| crystal | space group | system | theory | remark | result | experiment |
|---|---|---|---|---|---|---|
| tetragonal TaCu(110) surface | P4/nmm | 7.9 Å thick film | PET-MAD-S 1.6 (machine-learned potential) | - | surface energy 2.43 J/m2 | - |
| triclinic In₄GaBAs₆ | P1 | - | DFT (r2SCAN) | - | lattice constant a 4.090 Å; lattice constant b 8.178 Å; lattice constant c 9.350 Å | - |
| hexagonal Mn₄SnSb₃ | P6̄m2 | neutral missing antimony atom (site 1 of 2), cell size N_atoms = 32 | DFT (PBEsol) | - | mean outward shift of the defect site's first shell of neighbours 0.017 Å; largest shift of a host atom 0.041 Å | - |
| rhombohedral Y₅N(112̄0) surface | R3̄m | 5.2 Å thick film | DFT (r2SCAN) | - | density of states within about 0.2 eV of the Fermi level 1.641 states/eV per atom | - |
| tetragonal Ag₂Zn₂Sn(101) surface | P4/mbm | 10.7 Å thick film | HSE12s | - | calculated band gap 0.00 eV | - |
| trigonal ordered SnS₁.₆Se₀.₄ | P3̄m1 | chlorine-on-sulfur substitution (site 3 of 4), sublattice concentration 1/24 | DFT (LDA) | doubtful | net spin moment of the cell 0.000 μB; largest spin moment on one atom 0.000 μB | - |
| monoclinic CsRbAg₆Te₃S | Cm | - | hybrid DFT (HSE06) | - | calculated band gap 2.67 eV | - |
| monoclinic SrTiP₂O₈ | C2/c | - | AM05 | - | calculated widest gap near the Fermi level 2.809 eV; calculated gap between filled and empty levels 2.809 eV | SrTiP2O8 (phase not stated): optical gap = 3.6 eV (UV absorption edge, UV-Vis absorption) |
| tetragonal LaPdAuGe₂(100) surface | P4/nmm | 4.4 Å thick film | DFT (PBEsol) | - | work function 4.20 eV | - |
| KNaTlPO4 | I-4 | - | DFT (PBEsol) | - | mean electronic relative permittivity 3.402; long-wavelength refractive index (mean over directions) 1.844; birefringence (extraordinary less ordinary index) 0.057 | - |
| orthorhombic ordered Ge₂.₅Si₁.₅C | Imm2 | - | PET-OMAD-S (machine-learned potential) | - | formation energy 0.34 eV/atom | - |
| orthorhombic Hf₂MoPtSi₂ | Pmc2₁ | - | DFT (PBEsol) | - | density of states within about 0.4 eV of the Fermi level 0.684 states/eV per atom; shear modulus (Hill average) 69.50 GPa; Young's modulus (Hill average) 186.7 GPa; Poisson's ratio (Hill average) 0.343; longitudinal speed of sound in a polycrystal 4.899 km/s; transverse speed of sound in a polycrystal 2.395 km/s | - |
| Na2CdSiSe4 | I-42m | - | DFT (PBEsol) | - | hole mass (harmonic mean over directions) 0.875 m_e; shear modulus (Hill average) 12.55 GPa; Young's modulus (Hill average) 32.99 GPa; elastic constant C11 39.51 GPa; elastic constant C12 25.18 GPa | - |
| hexagonal Ti₂PBi | P6₃/mmc | - | r²SCAN+SOC | - | density of states within about 0.4 eV of the Fermi level 0.528 states/eV per atom | - |
| monoclinic VSnS₄(001) surface | P2₁/c | 9.3 Å thick film | DFT (r2SCAN) | doubtful | electron affinity 4.95 eV | - |
| trigonal NiRe₂O₈ | P3̄m1 | 2D sheet, 2L | LAK | - | net magnetic moment 0.18 μB/atom | - |
| monoclinic AlB₃N₂P₂ | Cm | 2D sheet, 2L | rev-vdW-DF2 | doubtful | electron affinity 3.96 eV | - |
| LaRuPd2Al4 | R-3m | - | MS0 | - | density of states within about 0.4 eV of the Fermi level 0.394 states/eV per atom | - |
| rhombohedral Y₂Rh₃Ge | R3̄m | gallium-on-germanium substitution, sublattice concentration 1/4 | r²SCAN+SOC | - | density of states within about 0.4 eV of the Fermi level 0.514 states/eV per atom | - |
| tetragonal ordered Sn₀.₅Ge₂.₅N₄ | I4̄ | neutral missing nitrogen atom (next to 3 Ge), cell size N_atoms = 28 | N12 | doubtful: the moment doesn't fit the electron count, so bands are partly filled on this k-mesh | net spin moment of the cell 0.555 μB; largest spin moment on one atom 0.112 μB | - |
| Zr2Cu2Si2AsP | P4mm | Fe substituting for Cu, 1 in 8 | PBEsol+DMFT | - | largest lasting moment of a d shell in the paramagnet 1.657 μB; largest instantaneous moment of a d shell 2.123 μB | - |
| ZnWN2 | P63mc | - | hybrid DFT (HSE06) | - | density of states within about 0.4 eV of the Fermi level 0.015 states/eV per atom | - |
| hexagonal Nb₄AuAlC₂(112̄0) surface | P6̄m2 | 7.8 Å thick film | DFT (PBEsol) | - | density of states within about 0.2 eV of the Fermi level 0.632 states/eV per atom | - |
| monoclinic Y₈Bi₂Te₃S₃ | C2/m | - | DFT (r2SCAN) | - | density 6.166 g/cm³; mean distance to the nearest neighbour 2.901 Å; lattice constant a 14.71 Å; lattice constant b 8.496 Å; lattice constant c 8.478 Å; β of the conventional cell 125.2 ° | - |
| rhombohedral ScInTe₂ | R3m | arsenic-on-tellurium substitution (site 1 of 2), sublattice concentration 1/14 | DFT (r2SCAN) | - | density of states within about 0.4 eV of the Fermi level 0.130 states/eV per atom | - |
| monoclinic IrNi₅(110) surface | C2/m | 12.8 Å thick film | DFT (PBEsol) | - | net magnetic moment 0.56 μB/atom | - |
| SrPt2As2 | P21/c | - | LDA+SOC | - | density of states within about 0.4 eV of the Fermi level 0.459 states/eV per atom | - |
| monoclinic Ag₂SiTe₃ | P2₁/c | neutral native silicon interstitial, 24-atom simulation cell, with respect to the elemental phases | DFT (r2SCAN) | - | formation energy 1.73 eV | - |
| Au₃Ga₂Al | - | (001) thin film, t_film ≈ 10 Å, surface ∥ parent {001}_tet, Cu replacing the outermost Au | DFT (PBEsol) | - | mean distance to the nearest neighbour 2.490 Å; height between the outermost atoms 8.308 Å; distance from a replaced site to the nearest atom of the rest of the film 2.362 Å | - |
| trigonal CaMg₅As₄(112̄0) surface | P3̄m1 | 4.3 Å thick film | r²SCAN+D4 | - | electron affinity 3.07 eV | - |
| hexagonal Sb₂Te | P3̄m1 | phosphorus-on-tellurium substitution (6-fold site), sublattice concentration 1/12 | r²SCAN+rVV10 | - | density of states within about 0.4 eV of the Fermi level 0.159 states/eV per atom | - |
| tetragonal CsNaSe | P4/nmm | neutral hydrogen interstitial defect, 24-atom simulation cell, with respect to the elemental phases | LAK | doubtful: it includes the strain energy of another functional's geometry | formation energy 1.71 eV | - |